Computed values

* In3AlSb4 in P-4m2, no. 115: DFT (PBEsol) elastic constant C44 28.56 GPa, Poisson's ratio (Hill average) 0.289, Vickers hardness (empirical estimate) 3.307 GPa, longitudinal speed of sound in a polycrystal 3.708 km/s, transverse speed of sound in a polycrystal 2.020 km/s, elastic Debye temperature 208.7 K
* TaNbMo2 in Fm-3m, on the lattice of TaWMo2: DFT (PBEsol) elastic constant C44 83.30 GPa, Drude plasma energy (mean over directions) 8.506 eV, resistivity times mean free path, ρλ (mean over directions) 6.281 10⁻¹⁶ Ω m², Poisson's ratio (Hill average) 0.331, longitudinal speed of sound in a polycrystal 5.756 km/s, transverse speed of sound in a polycrystal 2.893 km/s
* fcc Zr: DFT (r2SCAN) elastic constant C44 50.79 GPa, Drude plasma energy (mean over directions) 6.525 eV, resistivity times mean free path, ρλ (mean over directions) 6.186 10⁻¹⁶ Ω m², Poisson's ratio (Hill average) 0.331, longitudinal speed of sound in a polycrystal 4.551 km/s, transverse speed of sound in a polycrystal 2.288 km/s; vs experimental value: Zr (P63/mmc): Poisson's ratio 0.34 (298 K), transverse speed of sound 2.25 km/s (polycrystal, 293 K); Zr (hexagonal, P63/mmc): longitudinal speed of sound 4650 m/s (298 K)
* InAl2P2As in P3m1, no. 156: GFN1-xTB (tight binding) elastic constant C44 26.29 GPa, Poisson's ratio (Hill average) 0.317, Vickers hardness (empirical estimate) 4.249 GPa, longitudinal speed of sound in a polycrystal 5.339 km/s, transverse speed of sound in a polycrystal 2.762 km/s, elastic Debye temperature 324.0 K